bare amorphous Al2O3, one impact of a neutral 25 eV Ar atom, incident along the normal, aimed at a point 0.1 Å from the highest atom, which is O, on a line that passes 0.10 Å from O at the top and 1.49 Å from Al 0.5 Å below the top, slab at 0 K; r2SCAN molecular dynamics (remark: one trajectory, not a mean; a learned potential made the glass); greatest depth of the Ar (below the host's highest atom, negative above it) 0.07 Å; closest approach of the projectile to any Al atom 2.00 Å; closest approach of the projectile to any O atom 1.62 Å